| crystal | symmetry | theory | long-wavelength refractive index | high-frequency dielectric constant | index of refraction at 589 nm | optical anisotropy Δn in the long-wavelength limit | Δn at 589 nm | Abbe number (νd) |
|---|---|---|---|---|---|---|---|---|
| AlMgKF6 | Imma | r2SCAN shifted to the HSE06 gap | 1.35 | 1.82 | 1.35 | 0.004 | 0.004 | 130 |